Q: What does rev-vdW-DF2 give for PtTe$_{2}$O$_{6}$F$_{2}$ (P$\bar{3}$, trigonal)?
A: The mean density of states in a window of roughly ±0.4 eV centred on E$_{F}$ is 0.385 states/eV per atom.

Q: What does PBEsol+SOC give for TiVSn$_{2}$S$_{8}$ (P$\bar{3}$m1, trigonal) ((0001)-plane biaxial strain: -3.6%, cell clamped out of plane)?
A: The mean density of states in a window of roughly ±0.4 eV centred on E$_{F}$ is 0.289 states/eV per atom, the max. atomic spin moment m$_{s}$ is 1.079 Bohr magnetons and the maximum on-site orbital magnetic moment (absolute value) is 0.010 Bohr magnetons.

Q: What does GGA-PBEsol give for Pt3Ni4Ge4 (P3m1) (+0.8% uniaxial strain along [0001])?
A: The mean density of states in a window of roughly ±0.4 eV centred on E$_{F}$ is 0.463 states/eV per atom, the strain energy per atom is 0.197 meV per atom and the applied uniaxial stress (σ > 0 for tension) is 0.631 GPa.

Q: What does GGA-PBEsol give for Ba$_{4}$Co$_{4}$SiGe$_{3}$ (I4mm, tetragonal) (biaxial ε$_{∥}$ = +1%, (001) plane)?
A: The mean density of states in a window of roughly ±0.4 eV centred on E$_{F}$ is 0.816 states/eV per atom, the strain energy per atom is 1.463 meV per atom and the mean in-plane stress σ$_{∥}$ (positive = tensile) is 0.896 GPa.

Q: What does DFT-LDA give for NbTe$_{2}$ (P6$_{3}$/mmc, hexagonal)?
A: The mean density of states in a window of roughly ±0.4 eV centred on E$_{F}$ is 0.665 states/eV per atom.

Q: What does rev-vdW-DF2 give for HfSnTe₄ (P-3m1, #164) (at 4 GPa)?
A: The mean density of states in a window of roughly ±0.4 eV centred on E$_{F}$ is 0.432 states/eV per atom.

Q: What does GGA-PBEsol give for Zr3Ti2Si3 (Cmcm)?
A: The mean density of states in a window of roughly ±0.4 eV centred on E$_{F}$ is 0.863 states/eV per atom.

Task: estimate the AM05 result for Zr$_{8}$CuNiGa$_{2}$ (P422, tetragonal).
Answer: mean density of states in a window of roughly ±0.4 eV centred on E$_{F}$ 1.267 states/eV per atom